Calculated properties

zinc-blende GaP (F-43m), Hf on Ga's site, charge +1
functional: r²SCAN
onsite force constant Φ_ii of the hafnium atom along any direction: 15.6 eV/Å²

wurtzite GaN (P63mc), Hf on Ga's site, charge +1
functional: HSE
remark: from a small supercell, whose images affect the defect strongly
on-site IFC of Hf (softest axis): 27.5 eV/Å²
Hf self-force constant in the principal direction of intermediate stiffness: 32.3 eV/Å²
on-site force constant of Hf along the stiffest direction: 32.3 eV/Å²

alpha-Ga2O3 (R-3c), Hf on Ga's site, charge +1
functional: GGA-PBEsol
on-site IFC of Hf (softest axis): 23.2 eV/Å²
Hf self-force constant in the principal direction of intermediate stiffness: 27.7 eV/Å²
on-site force constant of Hf along the stiffest direction: 27.7 eV/Å²

4H-SiC (P63mc), Hf on C's site, 4H polytype, hexagonal (h) C site, neutral, Hf relaxed off the site, like an interstitial beside a vacancy
functional: r²SCAN
on-site IFC of Hf (softest axis): 15.0 eV/Å²
Hf self-force constant in the principal direction of intermediate stiffness: 37.8 eV/Å²
on-site force constant of Hf along the stiffest direction: 37.8 eV/Å²

rutile SnO2 (P42/mnm), Hf on Sn's site, neutral
functional: HSE
on-site IFC of Hf (softest axis): 17.4 eV/Å²
Hf self-force constant in the principal direction of intermediate stiffness: 22.3 eV/Å²
on-site force constant of Hf along the stiffest direction: 29.4 eV/Å²